* beta-Ga2O3, point defect N_O, charge +2, spin 1/2, on the O site with 3 Ga at a mean 1.91 Å, about C1 symmetry, nucleus: N with 1 O at 1.35 Å and 2 Ga at 1.95 to 2.10 Å, part of the defect and with the most spin: HSE06 principal ¹⁴N hyperfine value (smallest in size) -1.54 MHz, principal ¹⁴N hyperfine value (middle in size) -4.10 MHz, principal ¹⁴N hyperfine value (largest in size) 106 MHz, core-polarization part of the isotropic ¹⁴N hyperfine coupling -36.3 MHz
* wurtzite AlN (P6_3mc, No. 186), point defect B_Al, charge +1, spin 1/2, about Cs symmetry, nucleus: N with 1 B at 1.53 Å and 3 Al at 1.95 to 1.99 Å, 3.18 Å from the atom with the most spin: HSE06 principal ¹⁴N hyperfine value (smallest in size) 0.36 MHz, principal ¹⁴N hyperfine value (middle in size) 0.42 MHz, principal ¹⁴N hyperfine value (largest in size) 3.84 MHz, core-polarization part of the isotropic ¹⁴N hyperfine coupling -1.02 MHz
* β-Si3N4 (P6_3/m, No. 176), (Va_N–Mg_Si) defect complex, charge -2, spin 1/2, on the N site with 3 Si at a mean 1.73 Å, about Cs symmetry, nucleus: N with 3 Si at 1.72 to 1.78 Å, 1.78 Å from the atom with the most spin, mean of 2 alike: HSE06 principal ¹⁴N hyperfine value (smallest in size) 16.8 MHz, principal ¹⁴N hyperfine value (middle in size) 17.0 MHz, principal ¹⁴N hyperfine value (largest in size) 23.1 MHz, core-polarization part of the isotropic ¹⁴N hyperfine coupling -1.60 MHz
* hexagonal GaN, point defect Ti_i, charge +1, spin 3/2, about C3v symmetry, nucleus: N with 4 Ga at 1.96 to 2.03 Å and 1 Ti at 2.38 Å, 2.38 Å from the atom with the most spin, mean of 3 alike: HSE06 (remark: the ground state is unsure) principal ¹⁴N hyperfine value (smallest in size) 1.59 MHz, principal ¹⁴N hyperfine value (middle in size) 1.88 MHz, principal ¹⁴N hyperfine value (largest in size) 3.14 MHz, core-polarization part of the isotropic ¹⁴N hyperfine coupling -0.29 MHz
* 4H-SiC (P63mc), interstitial N next to interstitial N, 4H polytype, charge +1, spin 1/2, about C1 symmetry, nucleus: N with 2 C at 1.42 to 1.43 Å and 1 Si at 1.67 Å, part of the defect and with the most spin: HSE06 (remark: this charge is never the stable one) principal ¹⁴N hyperfine value (smallest in size) -1.27 MHz, principal ¹⁴N hyperfine value (middle in size) -1.69 MHz, principal ¹⁴N hyperfine value (largest in size) 37.2 MHz, core-polarization part of the isotropic ¹⁴N hyperfine coupling -13.0 MHz
* Si2N2O (Cmc21), B on Si's site next to interstitial H, charge -1, spin 1/2, about C1 symmetry, nucleus: N with 3 Si at 1.71 to 1.74 Å, 2.59 Å from the atom with the most spin: HSE06 (remark: this charge is never the stable one) principal ¹⁴N hyperfine value (smallest in size) 3.27 MHz, principal ¹⁴N hyperfine value (middle in size) 3.29 MHz, principal ¹⁴N hyperfine value (largest in size) 8.30 MHz, core-polarization part of the isotropic ¹⁴N hyperfine coupling -1.41 MHz
* monoclinic HfO2, (N_O–N_O) defect complex, charge +2, spin 1, on the O site with 3 Hf at a mean 2.08 Å and the O site with 3 Hf at a mean 2.08 Å, about C1 symmetry, nucleus: N with 1 N at 1.27 Å and 3 Hf at 2.26 to 2.35 Å, part of the defect, 1.27 Å from the atom with the most spin: HSE06 principal ¹⁴N hyperfine value (smallest in size) -9.65 MHz, principal ¹⁴N hyperfine value (middle in size) 12.3 MHz, principal ¹⁴N hyperfine value (largest in size) 27.3 MHz, core-polarization part of the isotropic ¹⁴N hyperfine coupling -18.9 MHz
* InGaZnO4 (indium gallium zinc oxide) (P2/m, No. 10), (N_O–Ga_Zn) defect complex, Ga and Zn ordered in rows, charge +1, spin 1/2, on the O site with 2 Ga and 2 Zn at a mean 2.03 Å, about Cs symmetry, nucleus: N with 3 Ga at 1.93 to 1.96 Å, part of the defect and with the most spin: HSE06 principal ¹⁴N hyperfine value (smallest in size) -6.62 MHz, principal ¹⁴N hyperfine value (middle in size) -6.72 MHz, principal ¹⁴N hyperfine value (largest in size) 113 MHz, core-polarization part of the isotropic ¹⁴N hyperfine coupling -40.7 MHz
* alpha-quartz SiO2 (P3221), N on O's site next to interstitial Cu, charge +1, spin 1/2, about C1 symmetry, nucleus: N with 2 Si at 1.68 Å and 1 Cu at 1.82 Å, part of the defect, 1.82 Å from the atom with the most spin: HSE06 principal ¹⁴N hyperfine value (smallest in size) -3.46 MHz, principal ¹⁴N hyperfine value (middle in size) -4.11 MHz, principal ¹⁴N hyperfine value (largest in size) 28.3 MHz, core-polarization part of the isotropic ¹⁴N hyperfine coupling -10.1 MHz
* bixbyite In2O3 (Ia-3), N on O's site next to Si on In's site, charge +3, spin 1/2, on the In site with 6 O at a mean 2.19 Å, about C1 symmetry, nucleus: N with 1 O at 1.36 Å and 1 Si at 1.79 Å, part of the defect and with the most spin: HSE06 principal ¹⁴N hyperfine value (smallest in size) -3.49 MHz, principal ¹⁴N hyperfine value (middle in size) -5.91 MHz, principal ¹⁴N hyperfine value (largest in size) 107 MHz, core-polarization part of the isotropic ¹⁴N hyperfine coupling -37.3 MHz
* hexagonal La2O3 (P-3m1), N on O's site next to a vacancy of La, charge +1, spin 1/2, on the O site with 4 La at a mean 2.39 Å, about C1 symmetry, nucleus: N with 2 O at 1.36 to 1.37 Å and 3 La at 2.96 to 3.26 Å, part of the defect and with the most spin: HSE06 principal ¹⁴N hyperfine value (smallest in size) 0.31 MHz, principal ¹⁴N hyperfine value (middle in size) 2.27 MHz, principal ¹⁴N hyperfine value (largest in size) 121 MHz, core-polarization part of the isotropic ¹⁴N hyperfine coupling -39.0 MHz
* diamond cubic Si (Fd-3m, No. 227), (Pt_Si–N_Si) defect complex, charge 0, spin 1/2, about C1 symmetry, nucleus: N with 3 Si at 1.88 Å and 1 Pt at 2.48 Å, part of the defect, 2.48 Å from the atom with the most spin: HSE06 (remark: this charge is never the stable one) principal ¹⁴N hyperfine value (smallest in size) -0.87 MHz, principal ¹⁴N hyperfine value (middle in size) 1.49 MHz, principal ¹⁴N hyperfine value (largest in size) -1.75 MHz, core-polarization part of the isotropic ¹⁴N hyperfine coupling -0.32 MHz